{"compound": "4H-SiC", "space_group": "P63mc", "system": "As on Si's site next to Cl on C's site, on the hexagonal site of Si and the quasi-cubic site of C, net spin 0 μB at charge +2 and 1 μB at charge +1, in a metastable form at charge +1", "method": "r2SCAN", "generalised configuration coordinate offset ΔQ between the +2 and +1 charge states [amu^½ Å]": 1.55, "maximum ionic displacement between the +2 and +1 charge states [angstrom]": 0.26}
{"compound": "initially bare Rh(100), after adsorbing 27.9 F per nm²", "system": "1.15 nm² cell", "method": "rev-vdW-DF2//r2SCAN+rVV10", "remark": "a rebuilt layer, which a real surface needn't reach; its electronic state is in doubt; r2SCAN+rVV10 missed its lab check on level shifts; r2SCAN+rVV10's magnetism here may be an artefact", "work function Φ [eV]": 6.81, "change in work function from the unmodified surface [eV]": 1.43}
{"compound": "hexagonal La2O3", "system": "substitutional Cr impurity at the La site, charge -2, spin 5/2, about C1 symmetry, nucleus: O with 5 La at 2.42 to 2.80 Å, 3.0 Å from the atom with the most spin", "method": "DD-PBE0 on HSE06 geometries", "remark": "this charge is never the stable one; the ground state is unsure", "Fermi contact hyperfine coupling a_iso of ¹⁷O [MHz]": -5.54, "¹⁷O anisotropic HFCC A_aniso (A∥ = A_iso + 2A_aniso) [MHz]": -1.35, "quadrupolar coupling constant χ of oxygen-17 [MHz]": 0.98, "Voronoi spin population of the atom [electrons]": 0.060}
{"compound": "reaction 2 MoCl5(g) + 5/2 N2H4(g) → Mo2N(s) + 2 N2(g) + 10 HCl(g)", "method": "optB88-vdW//rev-vdW-DF2", "remark": "this method missed its lab check, putting depositions too far uphill", "E_elec(products) − E_elec(reactants) [eV]": 0.08, "free energy change of the reaction at 200 °C, 1 bar of each gas [eV]": -5.74, "free energy change of the reaction at 300 °C, 1 bar of each gas [eV]": -6.71, "free energy change of the reaction at 400 °C, 1 bar of each gas [eV]": -7.68}
{"compound": "substitutional N on an O site near the amorphous Al2O3/amorphous InGaZn4O7 interface", "system": "6.4 Å into the amorphous InGaZn4O7 from interface 1, at a site bonded to 1 Ga + 1 In + 2 Zn", "method": "HSE06", "remark": "one site in one model; the glass itself may hold the carrier; includes a wider rearrangement of the stack; this method missed its lab check; includes rebonding", "mass-weighted structural difference between the equilibrium geometries in charge states +1 and -1 [amu^½ Å]": 12.5}
{"compound": "Ge_i in amorphous TiO2", "system": "charge +4, mean over cells", "method": "r2SCAN+rVV10 on r2SCAN geometries", "remark": "not checked against measurements; a learned potential made the glass; a lower path may be missing", "migration barrier over 10 Å from the lowest-energy site [eV]": 2.88}
{"compound": "amorphous In-Zn mixed oxide with a molar In-to-Zn ratio of 5:1", "system": "In atom (neighbours O at 2.10, 2.15, 2.20 and 2.20 Å; H at 1.82 Å; nearest metal Zn at 3.28 Å; 1.82 Å from the defect) at an O vacancy holding two H (charge 0; as two H on metals; the missing O was bonded to 3 In; nearest metals In at 1.8 Å, In at 2.3 Å, In at 2.4 Å, In at 3.1 Å and In at 3.3 Å)", "method": "r2SCAN", "remark": "not checked against measurements; a learned potential made the glass; with the core hole its sign may differ", "In 1s binding energy shift in the initial-state approximation, relative to the In mean in the pristine film [eV]": 0.59, "defect-induced initial-state shift in the In 1s binding energy of the same atom [eV]": 0.34}
{"compound": "single W atom adsorbed on Au(111) at a biaxial strain of −3%", "method": "r2SCAN+rVV10", "remark": "a lower site may have been missed", "distance to the closest Au atom at the transition state for the easiest surface hop [angstrom]": 2.63, "height above the topmost atom of the clean surface at the saddle point of the lowest-barrier hop [angstrom]": 2.01, "Bader charge at the saddle point of the lowest-barrier hop [e]": 0.66, "magnitude of the Hirshfeld atomic spin population N↑ − N↓ of the adatom at the easiest hop's saddle point [Bohr magnetons]": 3.74}
{"compound": "w-AlN", "system": "substitutional Ag impurity at the Al site, net spin 3 μB at charge +1 and 2 μB at charge 0", "method": "HISS", "remark": "this method missed its lab check", "(1+/0) donor level above the valence band [eV]": 1.42, "(1+/0) donor level below the conduction band [eV]": 5.20}
{"compound": "isolated Co adatom at the B-type step (triangular microfacet) on Ru(0001)", "method": "transition-state theory on RPBE with PBEsol's prefactor", "remark": "the same calculation in r2SCAN+rVV10 missed its lab check on barriers", "jump rate per path over the step edge to the lower terrace at 25 °C [s⁻¹]": 2500, "jump rate per path over the step edge to the lower terrace at 100 °C [s⁻¹]": 160000, "jump rate per path over the step edge to the lower terrace at 250 °C [s⁻¹]": 1.9e+07, "jump rate per path over the step edge to the lower terrace at 400 °C [s⁻¹]": 2.6e+08}
{"compound": "zinc-blende InP", "space_group": "F-43m", "system": "In on P's site, net spin 0 μB at charge +4 and 1 μB at charge +3", "method": "DD-r2SCAN", "remark": "one charge is never the lowest (negative U); the carrier changes its orbital on the way; one vibration describes it poorly; from an extrapolated curve; such barriers missed their lab check, and real ones can be far lower", "height of the crossing point above the initial-state minimum in the configuration coordinate diagram, electron capture at q = +4 [eV]": 0.25}
{"compound": "(101) surface of α-cristobalite SiO2 with 4.9 Q³ silanols/nm²", "system": "band of the Si-O stretch of OH bonded to Si (mixed with the bend of OH bonded to Si; the lower in wavenumber of 2 such; one mode per cell) at the reacting site after the step O-HfCl2(OH)* + H2O → O-HfCl(OH)2* + HCl (earlier: HfCl4 binds at O-H and loses Cl as HCl, then H2O replaces the grafted group's Cl with OH, releasing HCl), 1.6 nm² cell", "method": "PBEsol", "remark": "not checked against measurements; the product may have lower forms; rough, from few k-points", "IR band intensity per simulation cell (sum over both field directions parallel to the surface) [km/mol]": 23}
{"compound": "gas-phase dissociative electron attachment e⁻ + YEt2(OH) → YEt(OH)⁻ + C2H5", "method": "ωB97M-V//ωB97X-D3(BJ)", "remark": "not checked against measurements", "reaction threshold energy from thermochemistry at 0 K [eV]": 1.92}
{"compound": "baddeleyite-type HfO2", "system": "vacancy-W pair (V_O–W_Hf), charge -2, spin 1, on the O site with 3 Hf at a mean 2.08 Å, about C1 symmetry, nucleus: Hf with 7 O at 2.04 to 2.25 Å, 3.83 Å from the atom with the most spin", "method": "PBEsol on HSE06 geometries", "remark": "the ground state is unsure", "Voronoi spin population of the atom [electrons]": 0.007}
{"compound": "the reaction cyclo[C(CH3)(SiI)CHCHCHCH]* → cyclo[C(CH3)(Si)CHCHCHCH]* + I* on Si-terminated ZrSi2(021) (axes c < a < b)", "method": "RPBE//rev-vdW-DF2", "remark": "not checked against measurements", "reaction energy at infinite separation of the adsorbed species [eV]": -1.28}
{"compound": "interstitial C defect in the near-interface region of a SiO2/4H-SiC(1-100) stack", "system": "6.2 Å into the 4H-SiC from interface 2, bonded to 1 C + 2 Si at charge +2, bonded to 4 Si at charge -2", "method": "HSE06", "remark": "one site in one model; its depth differs with its charge", "total spin moment in charge state -1 [Bohr magnetons]": 1, "d(C–C), shortest bond of the C atom, q = -1 [angstrom]": 1.434, "q_IAO(C), charge state -1 [e]": -0.80, "peak single-atom spin from Hirshfeld population analysis, on C, in the -1 charge state [Bohr magnetons]": 0.29}